First-principles data

According to hybrid DFT (HSE06), H interstitial in 4:2:3 (In:Ga:Zn) amorphous In-Ga-Zn oxide (mean value over the sites) (remark: a learned potential made the glass; not checked against measurements) has a lowest one-hop O–O proton transfer barrier, q = +1 of 0.67 eV.
According to hybrid DFT (HSE06), low-density a-InGaZnO4 (4.75 g/cm³) with interstitial H (site with 1 Ga neighbours, averaged over 4 sites) (remark: a learned potential made the glass; not checked against measurements; in r2SCAN it would probably ionise first at some sites; a larger cell would probably lower r2SCAN's barrier at some sites) has a lowest elementary-step barrier for H leaving a metal to become a hydroxyl, charge -1 of 1.76 eV.